Computed values

Q: What does HISS give for a C dangling bond (backed by three Si) near the interface of SiO2 on the polar faces of 4H-SiC (model 3) (0.8 Å into the 4H-SiC from interface 2, the C face, (000-1), of 4H-SiC against SiO2, total charge 0, reaction: C-H → bare C + H in a nearby bond) (remark: one path at one site in one model; the bonds that change differ from those named; the same calculation in HSE06 missed its lab check)?
A: The ΔE‡ (forward) is 3.95 eV, the back-reaction barrier, Eb,rev is 0.47 eV and the reaction energy, ΔE is 3.48 eV.

Q: What does RPBE give for O vacancy close to the Si(001)/SiO2 interface (5.9 Å into the amorphous SiO2 from interface 1, total charge 0, reaction: Si-Si + HF → Si-F + H-Si) (remark: one path at one site in one model; not checked against measurements)?
A: The ΔE‡ (forward) is 0.60 eV, the back-reaction barrier, Eb,rev is 2.33 eV and the reaction energy, ΔE is -1.73 eV.

Q: What does r2SCAN+rVV10 give for a Si dangling bond (backed by three Si, a centre of the Pb family) near the interface of SiO2 on Si0.75Ge0.25(110) strained to Si (0.7 Å into the Si0.75Ge0.25 from interface 2, total charge 0, reaction: Si• + H2 → Si-H + H) (remark: one path at one site in one model; the released atom ends up bonded, not free; the same calculation in HSE06 missed its lab check)?
A: The ΔE‡ (forward) is 1.01 eV, the back-reaction barrier, Eb,rev is 0.60 eV and the reaction energy, ΔE is 0.41 eV.

Task: estimate the HISS result for an O vacancy near the interface of amorphous SiO2 on amorphous InGaZnO4 (model 2) (1.8 Å into the amorphous SiO2 from interface 1, total charge 0, reaction: Si-Si + H2O → Si-OH + H-Si) (remark: one path at one site in one model; the bonds that change differ from those named; may include a change elsewhere in the stack; more than one step, with one saddle converged; not checked against measurements).
Answer: ΔE‡ (forward) 0.55 eV and back-reaction barrier, Eb,rev 3.11 eV